DFT results

Q: What does PBEsol give for AgBO2 (space group I-42d)?
A: The E_form is -1.44 eV atom⁻¹.

Task: estimate the r2SCAN result for ScCuSe₂ (space group #122).
Answer: E_form -1.15 eV atom⁻¹

Q: What does vdW-DF-cx give for CuYSrS₃ (space group #63)?
A: The E_form is -1.97 eV atom⁻¹.

Task: estimate the PET-OMAD-S (machine-learned potential) result for Sn₂Zn₃Te₅ (space group #12).
Answer: E_form -0.21 eV atom⁻¹